DFT results

transition-state theory on r²SCAN+rVV10 run on hydroxylated α-cristobalite SiO2(101) with 4.9 single silanols per nm², reaction O-Hf(NEtMe)3* + O3 → O-Hf(NEtMe)2(NMeCHMe-OOOH)* (oxidant's insertion; following O-H* + Hf(NEtMe)4 → O-Hf(NEtMe)3* + HNEtMe; the grafted Hf is bonded to one O and one OH of the surface), slab model with a 1.63 nm² lateral cell (remark: not checked against measurements; a higher saddle may lie on the way; a spin crossing wasn't calculated; an electron probably moves on adsorption; its electronic state is in doubt; one determinant describes ozone poorly; the surface has already gained unpaired spins) finished: log10 of the rate coefficient in s⁻¹ for crossing the barrier out of the adsorbed state at 100 °C = 5.9, log10 of the rate coefficient in s⁻¹ for crossing the barrier out of the adsorbed state at 200 °C = 7.5, log10 of the rate coefficient in s⁻¹ for crossing the barrier out of the adsorbed state at 300 °C = 8.5, log10 of the rate coefficient in s⁻¹ for crossing the barrier out of the adsorbed state at 400 °C = 9.2